Simulation summary

Crystal; Space group; Functional; Volume per atom [Å³/atom]
Ni5Cu6; #12; r2SCAN meta-GGA; 10.9